HSE06 predicts that SnCrO2 (P63/mmc) has a density of states N(E) averaged over approximately E_F ± 0.2 eV of 0.083 states/eV per atom, a near-E_F spin polarization of 0.44 % and a maximum local spin moment of 2.661 μ_B. r2SCAN predicts that SnGe2 (P-3m1) ((0001) in-plane biaxial strain of +1%, no out-of-plane cell relaxation) has a density of states N(E) averaged over approximately E_F ± 0.2 eV of 0.043 states/eV per atom, an energy relative to the unstrained structure of 2.406 meV per atom and an average in-plane normal stress (+ tensile, − compressive) of 1.398 GPa. r²SCAN+SOC predicts that BaPdInSi2 (I4mm) has a density of states N(E) averaged over approximately E_F ± 0.2 eV of 0.325 states/eV per atom. r2SCAN predicts that Sn4Si3C (P3m1) has a density of states N(E) averaged over approximately E_F ± 0.2 eV of 0.084 states/eV per atom.